We ran LAK on r2SCAN geometries on a Ga atom (bonded to 4 O; 3.52 Å from the defect) at interstitial H (charge -1; as a hydroxyl; nearest metals Zn at 2.6 Å, In at 2.7 Å, Ga at 2.7 Å, Zn at 2.8 Å and Ga at 2.9 Å) in amorphous InGaZnO4 of low density (4.75 g/cm³) (remark: such values missed their lab check; a learned potential made the glass; metals trap two of the electrons, and in HSE06 such forms are almost never as stable as charge +1; includes a lasting rearrangement of the glass; the sign means little, as η is near 1) and found that its gallium-71 quadrupolar coupling C_Q is -16.6 MHz.